DFT results

| formula | symmetry | functional | remark | result |
|---|---|---|---|---|
| Al1 Au1 Nb1 | I4mm | DFT (r2SCAN) | - | ħω_p (intraband, unscreened) 4.13 eV; lowest of the three principal unscreened plasma energies 2.84 eV; energy of the lowest plasmon mode 16.82 eV; percentage of solar radiation absorbed by an opaque slab 43 %; luminous transmittance of a 10 nm thick film 21 %; width of the hyperbolic frequency range 0.00 eV |
| Rh1 Ru5 Ta6 | C2/m | DFT (r2SCAN) | - | elastic stiffness C11 393 GPa; elastic stiffness C12 209 GPa; elastic stiffness C13 198 GPa; elastic stiffness C22 382 GPa; elastic stiffness C23 193 GPa; elastic stiffness C33 420 GPa |
| K4CeU3S8 | R-3m | hybrid DFT (HSE06) | - | calculated energy gap 0.38 eV |
| Au1 Rh4 Sn3 Sr2 | P-4m2 | DFT (r2SCAN) | - | number of electrons in occupied 5p states per Sn atom 2.8; centroid of the occupied Sn 5p PDOS (E_F = 0) -3.05 eV |
| γ2-AuZn₃ | - | DFT (r2SCAN) | metallic, and in good metals electrons carry most of the heat | B/G ratio 3.97; v_l 3.80 km/s; transverse elastic wave velocity v_t 1.65 km/s; average acoustic velocity 1.87 km/s; θ_Debye 225 K; amorphous limit of the lattice thermal conductivity 0.65 W/mK |
| 1T-tin diselenide | P-3m1 | r2SCAN+rVV10 | - | number of electrons in occupied 5s states per Sn atom 1.3; DOS-weighted average of E − E_VBM over occupied Sn 5s states -7.39 eV; number of electrons in occupied 5p states per Sn atom 2.1; number of electrons in occupied 4p states per Se atom 4.4; DOS-weighted average of E − E_VBM over occupied Se 4p states -1.97 eV |
| Cs1 La1 S1 Te1 | R3m | r2SCAN+rVV10 | - | shortest La–S distance 2.94 Å; shortest La–Te distance 3.22 Å; shortest Cs–S distance 3.61 Å |
| Cr1 N4 Sr4 | Pnma | r2SCAN shifted to the HSE06 gap | - | calculated absorption edge offset above E_g 0.38 eV; direct optical absorption onset E_onset at 10 μm⁻¹ 2.65 eV; α_direct at λ = 589 nm 0.00 per μm; η_max of an ideal 0.5 μm thick solar cell (direct transitions only) 12.6 % |
| O5 Si1 Sr1 Ti1 | C2/c | DFT (r2SCAN) | - | electron effective mass along [001] 0.80 m₀; conduction-band effective mass along b 16 m₀; conduction-band effective mass along the bc-plane normal 28 m₀ |
| K1 Te1 Tl1 | Pnma | r2SCAN+rVV10 | - | V_zz(Te) 8.58 ×10²¹ V/m²; asymmetry parameter η of the Te EFG tensor 0.95 |
| TmYH2Br4 | P-6m2 | r2SCAN+rVV10 | 4f levels left out | calculated energy gap 3.98 eV |
| Co4 Ga1 Y1 | F-43m | DFT (r2SCAN) | - | density of states at the Fermi level 1.15 per eV per atom |
| Cu1 La1 S2 | Pnma | DFT (r2SCAN) | - | electron band mass 1.40 m₀ |
| Bi4 La2 Ni1 Rh1 | P-4m2 | r2SCAN+rVV10 | - | plasma frequency 4.10 eV; rms Fermi velocity ⟨v_F²⟩^(1/2) 5.07 ×10⁵ m/s; bulk resistivity × electron mean free path 16.3 ×10⁻¹⁶ Ω m²; minimum plasma energy ħω_p 2.26 eV; ω_p,max 4.76 eV; ρλ along the most favorable axis 12.5 ×10⁻¹⁶ Ω m² |
| In1 Sr1 Zn1 | P6₃/mmc | DFT (r2SCAN) | - | partial DOS of Sr 4d states at E_F per eV and Sr atom 0.54; partial DOS of Zn 3d states at E_F per eV and Zn atom 0.011; partial DOS of In 5s states at E_F per eV and In atom 0.013; partial DOS of In 5p states at E_F per eV and In atom 0.82 |
| PbAtBr2 | C2/m | r2SCAN+rVV10 | - | mean net atomic charge of Pb from Bader analysis 1.18 e; mean net atomic charge of At from Bader analysis 0.03 e; mean net atomic charge of Br from Bader analysis -0.60 e |
| TaFeIrZn | F-43m | DFT (r2SCAN) | - | L* (CIELAB colour) 74; CIELAB a* -1; yellowness (b*) 1; metric chroma C*_ab 1 |
| Ni2 Sc5 Te2 | Pnma | DFT (r2SCAN) | - | net magnetization 0.00 μ_B/atom |
| Zr2V3Si | P63/mmc | DFT (r2SCAN) | - | imaginary dielectric function ε_2 (interband only) at 3 eV 17; imaginary dielectric function ε_2 (interband only) at 5 eV 11 |
| Ag2 Ba1 Bi1 P1 | P4/nmm | r2SCAN+rVV10 | - | (ρλ)_max (worst transport axis) 256 ×10⁻¹⁶ Ω m² |
| LiH₄IO₆·H₂O | P-1 | r2SCAN+rVV10 | - | effective electron mass at 19° to the b* axis 0.71 m₀; electron effective mass along a direction 14° from [10−1] 0.85 m₀; electron effective mass along a direction 26° from [1−10] 0.99 m₀ |
| C8H21Cl2NOPdS2 | P-1 | hybrid DFT (HSE06) | - | calculated min. direct gap 3.98 eV; calculated fundamental gap including spin–orbit effects 3.97 eV |
| Cu1 In5 Pt1 Sr1 | Imm2 | DFT (r2SCAN) | - | L* (CIELAB colour) 86; CIELAB a* 0.00; yellowness (b*) 4; metric chroma C*_ab 4 |
| Ba2 Mn1 O4 | Pnma | r2SCAN+U | - | calculated energy gap 1.08 eV |